1. wurtzite AlN containing 25 at.% scandium relative to total cations, biaxially strained (-2%) (0001) film, single Al36Sc12N48 SQS, coherent polarization reversal through the layered hexagonal phase: DFT (PBEsol) half the switched polarization along c 127.9 μC cm⁻²